Simulation summary

According to a collision-limit estimate on ωB97M-V//PBE0-D3(BJ), the gas-phase reaction GaCl(OH)2 → GaCl(OH) + OH (remark: not checked against measurements) has an upper limit of log10 k∞ (k∞ in s⁻¹) at 200 °C of -27.3, an upper limit of log10 k∞ (k∞ in s⁻¹) at 300 °C of -19.4 and an upper limit of log10 k∞ (k∞ in s⁻¹) at 400 °C of -13.8.
At the a collision-limit estimate on ωB97M(2)//PBE0-D3(BJ) level, the gas-phase reaction HfCl3(NHMe) → HfCl3 + NHMe (remark: not checked against measurements) shows an upper limit of log10 k∞ (k∞ in s⁻¹) at 200 °C of -28.4, an upper limit of log10 k∞ (k∞ in s⁻¹) at 300 °C of -20.2 and an upper limit of log10 k∞ (k∞ in s⁻¹) at 400 °C of -14.5.
At the a collision-limit estimate on r2SCAN-D4//PBE0-D3(BJ) level, the gas-phase reaction Ge(tBu)Cl3 → GeCl3 + tBu (remark: not checked against measurements) shows an upper limit of log10 k∞ (k∞ in s⁻¹) at 200 °C of -9.0, an upper limit of log10 k∞ (k∞ in s⁻¹) at 300 °C of -3.8 and an upper limit of log10 k∞ (k∞ in s⁻¹) at 400 °C of -0.2.
At the a collision-limit estimate on PBE0-D3(BJ) level, the gas-phase reaction In(SiH3)Cl2 → In(SiH3)Cl + Cl (remark: not checked against measurements) shows an upper limit of log10 k∞ (k∞ in s⁻¹) at 200 °C of -23.9, an upper limit of log10 k∞ (k∞ in s⁻¹) at 300 °C of -16.6 and an upper limit of log10 k∞ (k∞ in s⁻¹) at 400 °C of -11.5.
At the a collision-limit estimate on r2SCAN-D4//PBE0-D3(BJ) level, the gas-phase reaction Co(MeCp)(CO)2 → Co(MeCp)(CO) + CO (remark: not checked against measurements) shows an upper limit of log10 k∞ (k∞ in s⁻¹) at 200 °C of -2.8, an upper limit of log10 k∞ (k∞ in s⁻¹) at 300 °C of 1.0 and an upper limit of log10 k∞ (k∞ in s⁻¹) at 400 °C of 3.6.
According to a collision-limit estimate on PBE0-D3(BJ), the gas-phase reaction RhBr3 → RhBr2 + Br (remark: not checked against measurements; a ground state's spin is unsure) has an upper limit of log10 k∞ (k∞ in s⁻¹) at 200 °C of -2.8, an upper limit of log10 k∞ (k∞ in s⁻¹) at 300 °C of 0.5 and an upper limit of log10 k∞ (k∞ in s⁻¹) at 400 °C of 2.9.
According to a collision-limit estimate on ωB97M(2)//PBE0-D3(BJ), the gas-phase reaction YF → Y + F (remark: not checked against measurements) has an upper limit of log10 k∞ (k∞ in s⁻¹) at 200 °C of -59.0, an upper limit of log10 k∞ (k∞ in s⁻¹) at 300 °C of -46.0 and an upper limit of log10 k∞ (k∞ in s⁻¹) at 400 °C of -36.8.
According to a collision-limit estimate on CCSD(T)//PBE0-D3(BJ), the gas-phase reaction W(NtBu)2Cl2 → W(NtBu)2Cl + Cl (remark: not checked against measurements) has an upper limit of log10 k∞ (k∞ in s⁻¹) at 200 °C of -30.1, an upper limit of log10 k∞ (k∞ in s⁻¹) at 300 °C of -21.7 and an upper limit of log10 k∞ (k∞ in s⁻¹) at 400 °C of -15.9.
At the a collision-limit estimate on r2SCAN-D4//PBE0-D3(BJ) level, the gas-phase reaction Sr(dmamp)2 → Sr(dmamp) + dmamp (dmamp: 1-dimethylamino-2-methyl-2-propoxo) (remark: not checked against measurements) shows an upper limit of log10 k∞ (k∞ in s⁻¹) at 200 °C of -21.6, an upper limit of log10 k∞ (k∞ in s⁻¹) at 300 °C of -14.1 and an upper limit of log10 k∞ (k∞ in s⁻¹) at 400 °C of -8.8.
At the a collision-limit estimate on CCSD(T)//PBE0-D3(BJ) level, the gas-phase reaction Si(OMe)3(OiPr) → Si(OMe)2(OiPr) + OMe (remark: not checked against measurements) shows an upper limit of log10 k∞ (k∞ in s⁻¹) at 200 °C of -38.4, an upper limit of log10 k∞ (k∞ in s⁻¹) at 300 °C of -28.3 and an upper limit of log10 k∞ (k∞ in s⁻¹) at 400 °C of -21.1.
At the a collision-limit estimate on ωB97M-V//PBE0-D3(BJ) level, the gas-phase reaction Se(NEt2)2 → Se(NEt2) + NEt2 (remark: not checked against measurements) shows an upper limit of log10 k∞ (k∞ in s⁻¹) at 200 °C of 1.8, an upper limit of log10 k∞ (k∞ in s⁻¹) at 300 °C of 5.0 and an upper limit of log10 k∞ (k∞ in s⁻¹) at 400 °C of 7.3.
At the a collision-limit estimate on PBE0-D3(BJ) level, the gas-phase reaction SeMe(SMe) → SeMe + SMe (remark: not checked against measurements) shows an upper limit of log10 k∞ (k∞ in s⁻¹) at 200 °C of -8.3, an upper limit of log10 k∞ (k∞ in s⁻¹) at 300 °C of -3.8 and an upper limit of log10 k∞ (k∞ in s⁻¹) at 400 °C of -0.6.
At the a collision-limit estimate on CCSD(T)//PBE0-D3(BJ) level, the gas-phase reaction Fe(chd)(CO)3 → Fe(chd)(CO)2 + CO (chd: 1,3-cyclohexadiene) (remark: not checked against measurements; a ground state's spin is unsure; a large T1 diagnostic) shows an upper limit of log10 k∞ (k∞ in s⁻¹) at 200 °C of -1.7, an upper limit of log10 k∞ (k∞ in s⁻¹) at 300 °C of 1.8 and an upper limit of log10 k∞ (k∞ in s⁻¹) at 400 °C of 4.3.
According to a collision-limit estimate on PBE0-D3(BJ), the gas-phase reaction In(CF3)Cl2 → InCl2 + CF3 (remark: not checked against measurements) has an upper limit of log10 k∞ (k∞ in s⁻¹) at 200 °C of -5.2, an upper limit of log10 k∞ (k∞ in s⁻¹) at 300 °C of -1.1 and an upper limit of log10 k∞ (k∞ in s⁻¹) at 400 °C of 1.7.
According to a collision-limit estimate on r2SCAN-D4//PBE0-D3(BJ), the gas-phase reaction Rh(Me-amd)3 → Rh(Me-amd)2 + Me-amd (Me-amd: N,N'-dimethylacetamidinato) (remark: not checked against measurements) has an upper limit of log10 k∞ (k∞ in s⁻¹) at 200 °C of -4.7, an upper limit of log10 k∞ (k∞ in s⁻¹) at 300 °C of -0.2 and an upper limit of log10 k∞ (k∞ in s⁻¹) at 400 °C of 2.9.
According to a collision-limit estimate on r2SCAN-D4//PBE0-D3(BJ), the gas-phase reaction SiCl2(OMe2) → SiCl2 + Me2O (remark: not checked against measurements) has an upper limit of log10 k∞ (k∞ in s⁻¹) at 200 °C of 10.6, an upper limit of log10 k∞ (k∞ in s⁻¹) at 300 °C of 11.8 and an upper limit of log10 k∞ (k∞ in s⁻¹) at 400 °C of 12.6.
According to a collision-limit estimate on CCSD(T)//PBE0-D3(BJ), the gas-phase reaction Bi(NH2)3 → Bi(NH2)2 + NH2 (remark: not checked against measurements) has an upper limit of log10 k∞ (k∞ in s⁻¹) at 200 °C of -8.4, an upper limit of log10 k∞ (k∞ in s⁻¹) at 300 °C of -3.8 and an upper limit of log10 k∞ (k∞ in s⁻¹) at 400 °C of -0.5.
At the a collision-limit estimate on PBE0-D3(BJ) level, the gas-phase reaction In(nPr)Cl2 → InCl2 + nPr (remark: not checked against measurements) shows an upper limit of log10 k∞ (k∞ in s⁻¹) at 200 °C of -6.9, an upper limit of log10 k∞ (k∞ in s⁻¹) at 300 °C of -2.3 and an upper limit of log10 k∞ (k∞ in s⁻¹) at 400 °C of 1.0.
At the a collision-limit estimate on PBE0-D3(BJ) level, the gas-phase reaction TaF2Cl3 → TaF2Cl2 + Cl (remark: not checked against measurements) shows an upper limit of log10 k∞ (k∞ in s⁻¹) at 200 °C of -24.9, an upper limit of log10 k∞ (k∞ in s⁻¹) at 300 °C of -17.4 and an upper limit of log10 k∞ (k∞ in s⁻¹) at 400 °C of -12.2.
According to a collision-limit estimate on r2SCAN-D4//PBE0-D3(BJ), the gas-phase reaction MnCp(CO)2(py) → MnCp(CO)2 + pyridine (py: pyridine) (remark: not checked against measurements; a ground state's spin is unsure) has an upper limit of log10 k∞ (k∞ in s⁻¹) at 200 °C of 4.4, an upper limit of log10 k∞ (k∞ in s⁻¹) at 300 °C of 7.3 and an upper limit of log10 k∞ (k∞ in s⁻¹) at 400 °C of 9.2.
According to a collision-limit estimate on r2SCAN-D4//PBE0-D3(BJ), the gas-phase reaction GeH2Cl2 → GeHCl2 + H (remark: not checked against measurements) has an upper limit of log10 k∞ (k∞ in s⁻¹) at 200 °C of -18.4, an upper limit of log10 k∞ (k∞ in s⁻¹) at 300 °C of -12.2 and an upper limit of log10 k∞ (k∞ in s⁻¹) at 400 °C of -7.8.
At the a collision-limit estimate on r2SCAN-D4//PBE0-D3(BJ) level, the gas-phase reaction Mo(EtCp)(CO)2(NO) → Mo(EtCp)(CO)2 + NO (remark: not checked against measurements; a ground state's spin is unsure) shows an upper limit of log10 k∞ (k∞ in s⁻¹) at 200 °C of -21.7, an upper limit of log10 k∞ (k∞ in s⁻¹) at 300 °C of -14.5 and an upper limit of log10 k∞ (k∞ in s⁻¹) at 400 °C of -9.5.
According to a collision-limit estimate on r2SCAN-D4//PBE0-D3(BJ), the gas-phase reaction Hf(OMe)4(NMe3) → Hf(OMe)4 + NMe3 (remark: not checked against measurements) has an upper limit of log10 k∞ (k∞ in s⁻¹) at 200 °C of 10.5, an upper limit of log10 k∞ (k∞ in s⁻¹) at 300 °C of 11.8 and an upper limit of log10 k∞ (k∞ in s⁻¹) at 400 °C of 12.7.
According to a collision-limit estimate on ωB97M-V//PBE0-D3(BJ), the gas-phase reaction Sb(NMe2)2 → Sb(NMe2) + NMe2 (remark: not checked against measurements; a ground state's spin is unsure) has an upper limit of log10 k∞ (k∞ in s⁻¹) at 200 °C of -2.9, an upper limit of log10 k∞ (k∞ in s⁻¹) at 300 °C of 1.0 and an upper limit of log10 k∞ (k∞ in s⁻¹) at 400 °C of 3.8.
According to a collision-limit estimate on PBE0-D3(BJ), the gas-phase reaction NbCl4Br → NbCl4 + Br (remark: not checked against measurements) has an upper limit of log10 k∞ (k∞ in s⁻¹) at 200 °C of -7.0, an upper limit of log10 k∞ (k∞ in s⁻¹) at 300 °C of -2.9 and an upper limit of log10 k∞ (k∞ in s⁻¹) at 400 °C of 0.0.
According to a collision-limit estimate on r2SCAN-D4//PBE0-D3(BJ), the gas-phase reaction ReCp(CO)2(NMe3) → ReCp(CO)2 + NMe3 (remark: not checked against measurements) has an upper limit of log10 k∞ (k∞ in s⁻¹) at 200 °C of 0.4, an upper limit of log10 k∞ (k∞ in s⁻¹) at 300 °C of 3.8 and an upper limit of log10 k∞ (k∞ in s⁻¹) at 400 °C of 6.1.
At the a collision-limit estimate on PBE0-D3(BJ) level, the gas-phase reaction LaCl2(OSiMe3) → LaCl2 + OSiMe3 (remark: not checked against measurements) shows an upper limit of log10 k∞ (k∞ in s⁻¹) at 200 °C of -41.3, an upper limit of log10 k∞ (k∞ in s⁻¹) at 300 °C of -30.7 and an upper limit of log10 k∞ (k∞ in s⁻¹) at 400 °C of -23.3.
At the a collision-limit estimate on CCSD(T)//PBE0-D3(BJ) level, the gas-phase reaction BMe2(OiPr) → BMe2 + OiPr (remark: not checked against measurements) shows an upper limit of log10 k∞ (k∞ in s⁻¹) at 200 °C of -44.2, an upper limit of log10 k∞ (k∞ in s⁻¹) at 300 °C of -33.0 and an upper limit of log10 k∞ (k∞ in s⁻¹) at 400 °C of -25.1.
According to a collision-limit estimate on r2SCAN-D4//PBE0-D3(BJ), the gas-phase reaction HfCp2(OtBu)2 → HfCp2(OtBu) + OtBu (remark: not checked against measurements) has an upper limit of log10 k∞ (k∞ in s⁻¹) at 200 °C of -23.5, an upper limit of log10 k∞ (k∞ in s⁻¹) at 300 °C of -15.8 and an upper limit of log10 k∞ (k∞ in s⁻¹) at 400 °C of -10.4.
At the a collision-limit estimate on r2SCAN-D4//PBE0-D3(BJ) level, the gas-phase reaction YCp3(NH2Me) → YCp3 + MeNH2 (remark: not checked against measurements) shows an upper limit of log10 k∞ (k∞ in s⁻¹) at 200 °C of 8.7, an upper limit of log10 k∞ (k∞ in s⁻¹) at 300 °C of 10.2 and an upper limit of log10 k∞ (k∞ in s⁻¹) at 400 °C of 11.3.
According to a collision-limit estimate on ωB97M(2)//PBE0-D3(BJ), the gas-phase reaction ZrCl4(py) → ZrCl4 + pyridine (py: pyridine) (remark: not checked against measurements) has an upper limit of log10 k∞ (k∞ in s⁻¹) at 200 °C of 7.0, an upper limit of log10 k∞ (k∞ in s⁻¹) at 300 °C of 8.9 and an upper limit of log10 k∞ (k∞ in s⁻¹) at 400 °C of 10.2.
At the a collision-limit estimate on ωB97M(2)//PBE0-D3(BJ) level, the gas-phase reaction TeH(NHMe) → TeH + NHMe (remark: not checked against measurements; spin-orbit coupling is treated only roughly) shows an upper limit of log10 k∞ (k∞ in s⁻¹) at 200 °C of -3.9, an upper limit of log10 k∞ (k∞ in s⁻¹) at 300 °C of -0.2 and an upper limit of log10 k∞ (k∞ in s⁻¹) at 400 °C of 2.4.